[r2SCAN+rVV10] S4 Te2 Tl3 (space group C2/c): mass density = 6.46 g/cm^3, energy above the convex hull of competing phases = 46 meV/atom, cohesive energy of the solid = 2.91 eV per atom, density of states at the Fermi level = 0.03 per eV per atom
[DFT-r2SCAN] orthorhombic MnNiGe (space group Pnma): mass density = 7.83 g/cm^3, energy above the convex hull of competing phases = 14 meV/atom, cohesive energy of the solid = 4.24 eV per atom, density of states at the Fermi level = 0.45 per eV per atom
[DFT-r2SCAN] Cr1 Cs8 F48 H8 Hg7 (space group Cm): mass density = 4.86 g/cm^3, energy above the convex hull of competing phases = 9 meV/atom, cohesive energy of the solid = 2.84 eV per atom, density of states at the Fermi level = 0.24 per eV per atom
[DFT-r2SCAN] yttrium carbide Y₄C₇ (space group P2₁/c): mass density = 4.59 g/cm^3, energy above the convex hull of competing phases = -40 meV/atom, cohesive energy of the solid = 6.79 eV per atom